Calculated properties

compound	space group	case	method	bond length r(H–Pd) at the defect centre (64-site cell, one-point Brillouin-zone sampling) [Å]	total spin magnetic moment [Bohr magnetons]
diamond cubic Si	Fd-3m	Pd on Si's site next to interstitial H, charge 0, C1 symmetry	r2SCAN	1.670	1